First-principles data

* SiH3SiH2* → SiH3* + SiH2* on Si/Mo3Si(110) (Si-terminated substrate, 14.8 added Si/nm²), lateral cell area: 1.35 nm²: rev-vdW-DF2 (remark: the layer has a lower arrangement that the search missed) silicon–silicon distance in the transition structure (bond being broken) 2.66 Å, magnitude of the TS imaginary frequency with the slab atoms held fixed 148 cm-1, net Bader charge of the adsorbate at the transition state 0.03 e, change in forward activation energy on including zero-point energy -0.04 eV
* reaction Si3H8* → SiH3SiH2* + SiH3* on Si-terminated CoSi2(111) precovered with 0.7 iPr-dad per nm², 1.49 nm² cell, iPr-dad: 1,4-diisopropyl-1,4-diazabutadiene: rev-vdW-DF2 silicon–silicon distance in the transition structure (bond being broken) 2.58 Å, magnitude of the TS imaginary frequency with the slab atoms held fixed 168 cm-1, net Bader charge of the adsorbate at the transition state -0.07 e, change in forward activation energy on including zero-point energy -0.03 eV
* SiH2SiH2* → 2 SiH2* on Si/Ti-terminated Ti5Si3(0001): rev-vdW-DF2 (remark: the program warned about an electronic state) silicon–silicon distance in the transition structure (bond being broken) 3.23 Å, magnitude of the TS imaginary frequency with the slab atoms held fixed 85 cm-1, net Bader charge of the adsorbate at the transition state -1.02 e, change in forward activation energy on including zero-point energy -0.07 eV
* the reaction Si3H8* → SiH3SiH2* + SiH3* on Si-terminated PtSi(011) (axes b < a < c) precovered with 3.8 CH2CHCH2 per nm², 1.58 nm² cell: rev-vdW-DF2 (remark: the layer rearranges into a higher form than its reference, and a lower one may exist; a lower path, on which other bonds change too, may exist) silicon–silicon distance in the transition structure (bond being broken) 2.53 Å, magnitude of the TS imaginary frequency with the slab atoms held fixed 149 cm-1, net Bader charge of the adsorbate at the transition state -0.08 e, change in forward activation energy on including zero-point energy -0.05 eV